{"compound": "LaPdO3", "space_group": "R-3c", "method": "r2SCAN meta-GGA", "mean Bader basin volume (La) [Å³]": 18.0, "mean Bader basin volume (Pd) [Å³]": 11.6, "mean Bader basin volume (O) [Å³]": 11.6}
{"compound": "Eu(NH3)2(BH4)2", "space_group": "Pbcn", "method": "r2SCAN+rVV10", "mean Bader basin volume (N) [Å³]": 17.5, "mean Bader basin volume (H) [Å³]": 7.5, "mean Bader basin volume (Eu) [Å³]": 19.0, "mean Bader basin volume (B) [Å³]": 3.6}
{"compound": "intermetallic Zr3RhPd2Al3", "space_group": "P-62m, no. 189", "method": "r2SCAN meta-GGA", "mean Bader basin volume (Zr) [Å³]": 14.5, "mean Bader basin volume (Rh) [Å³]": 29.9, "mean Bader basin volume (Pd) [Å³]": 26.8, "mean Bader basin volume (Al) [Å³]": 10.4}
{"compound": "intermetallic MnAl2", "space_group": "Fd-3m, no. 227", "method": "r2SCAN meta-GGA", "mean Bader basin volume (Mn) [Å³]": 19.5, "mean Bader basin volume (Al) [Å³]": 12.4}
{"compound": "intermetallic ZrTi2Co", "space_group": "Pnma, no. 62", "method": "r2SCAN meta-GGA", "mean Bader basin volume (Zr) [Å³]": 17.8, "mean Bader basin volume (Ti) [Å³]": 13.8, "mean Bader basin volume (Co) [Å³]": 22.0}
{"compound": "LaNiIrSnP", "space_group": "P4/nmm, no. 129", "method": "r2SCAN meta-GGA", "mean Bader basin volume (La) [Å³]": 19.9, "mean Bader basin volume (Ni) [Å³]": 15.1, "mean Bader basin volume (Ir) [Å³]": 18.4, "mean Bader basin volume (Sn) [Å³]": 21.0, "mean Bader basin volume (P) [Å³]": 15.3}
{"compound": "La3PO3", "space_group": "C2/m, no. 12", "method": "r2SCAN meta-GGA", "mean Bader basin volume (La) [Å³]": 20.7, "mean Bader basin volume (P) [Å³]": 35.5, "mean Bader basin volume (O) [Å³]": 15.8}
{"compound": "CrNb2Te4 (chromium niobium telluride)", "space_group": "C2/m, no. 12", "method": "r2SCAN meta-GGA", "mean Bader basin volume (Cr) [Å³]": 13.1, "mean Bader basin volume (Nb) [Å³]": 16.2, "mean Bader basin volume (Te) [Å³]": 31.4}
{"compound": "C26H24N2O4", "space_group": "P-1, no. 2", "method": "r2SCAN+rVV10", "mean Bader basin volume (C) [Å³]": 9.8, "mean Bader basin volume (H) [Å³]": 5.8, "mean Bader basin volume (O) [Å³]": 17.8, "mean Bader basin volume (N) [Å³]": 13.7}
{"compound": "CoRuGaGe", "space_group": "F-43m", "method": "r2SCAN meta-GGA", "mean Bader basin volume (Co) [Å³]": 11.4, "mean Bader basin volume (Ru) [Å³]": 16.0, "mean Bader basin volume (Ga) [Å³]": 11.0, "mean Bader basin volume (Ge) [Å³]": 12.8}
{"compound": "ordered Ba0.5Sr0.25Ca0.25", "space_group": "Cmmm, no. 65", "method": "r2SCAN meta-GGA", "mean Bader basin volume (Ba) [Å³]": 52.2, "mean Bader basin volume (Sr) [Å³]": 63.5, "mean Bader basin volume (Ca) [Å³]": 61.2}
{"compound": "VFe2Pt6", "space_group": "Fmmm", "method": "r2SCAN meta-GGA", "mean Bader basin volume (V) [Å³]": 8.9, "mean Bader basin volume (Fe) [Å³]": 9.7, "mean Bader basin volume (Pt) [Å³]": 16.9}
{"compound": "C4H20B20Te4", "space_group": "P-1, no. 2", "method": "r2SCAN+rVV10", "mean Bader basin volume (C) [Å³]": 10.8, "mean Bader basin volume (H) [Å³]": 10.9, "mean Bader basin volume (B) [Å³]": 5.9, "mean Bader basin volume (Te) [Å³]": 38.4}
{"compound": "CaAgSn2Te4 (calcium silver tin telluride)", "space_group": "P2/m, no. 10", "method": "r2SCAN+rVV10", "mean Bader basin volume (Ag) [Å³]": 21.9, "mean Bader basin volume (Ca) [Å³]": 14.4, "mean Bader basin volume (Sn) [Å³]": 24.2, "mean Bader basin volume (Te) [Å³]": 38.5}
{"compound": "Y2MnF8", "space_group": "C2/m", "method": "r2SCAN+U", "mean Bader basin volume (Y) [Å³]": 11.4, "mean Bader basin volume (Mn) [Å³]": 10.6, "mean Bader basin volume (F) [Å³]": 12.0}
{"compound": "Cu2GeF6", "space_group": "P4_2/mnm, no. 136", "method": "r2SCAN meta-GGA", "mean Bader basin volume (Cu) [Å³]": 12.3, "mean Bader basin volume (Ge) [Å³]": 5.6, "mean Bader basin volume (F) [Å³]": 13.6}
{"compound": "intermetallic V2WRu", "space_group": "P4/mmm, no. 123", "method": "r2SCAN meta-GGA", "mean Bader basin volume (V) [Å³]": 9.7, "mean Bader basin volume (W) [Å³]": 18.1, "mean Bader basin volume (Ru) [Å³]": 18.1}
{"compound": "Sr3WN4", "space_group": "Pmn21", "method": "r2SCAN meta-GGA", "mean Bader basin volume (Sr) [Å³]": 19.7, "mean Bader basin volume (W) [Å³]": 13.3, "mean Bader basin volume (N) [Å³]": 20.7}
{"compound": "Fe2SiO4", "space_group": "Pnma", "method": "r2SCAN+U", "mean Bader basin volume (Fe) [Å³]": 10.1, "mean Bader basin volume (Si) [Å³]": 2.8, "mean Bader basin volume (O) [Å³]": 13.6}
{"compound": "MgAl", "space_group": "Pmma", "method": "r2SCAN meta-GGA", "mean Bader basin volume (Mg) [Å³]": 6.8, "mean Bader basin volume (Al) [Å³]": 30.8}
{"compound": "intermetallic Ba3Ag2", "space_group": "I4/mmm, no. 139", "method": "r2SCAN+rVV10", "mean Bader basin volume (Ba) [Å³]": 37.4, "mean Bader basin volume (Ag) [Å³]": 40.4}
{"compound": "cotunnite-type barium bromide chloride", "method": "r2SCAN+rVV10", "mean Bader basin volume (Ba) [Å³]": 27.1, "mean Bader basin volume (Br) [Å³]": 36.0, "mean Bader basin volume (Cl) [Å³]": 33.9}
{"compound": "Th(TeO3)2", "space_group": "P21/c", "method": "r2SCAN meta-GGA", "mean Bader basin volume (Th) [Å³]": 17.5, "mean Bader basin volume (Te) [Å³]": 19.0, "mean Bader basin volume (O) [Å³]": 15.2}
{"compound": "Hf2Ni2SnGe (hafnium nickel tin germanide)", "space_group": "Pm, no. 6", "method": "r2SCAN meta-GGA", "mean Bader basin volume (Hf) [Å³]": 14.5, "mean Bader basin volume (Ni) [Å³]": 16.3, "mean Bader basin volume (Sn) [Å³]": 23.2, "mean Bader basin volume (Ge) [Å³]": 20.7}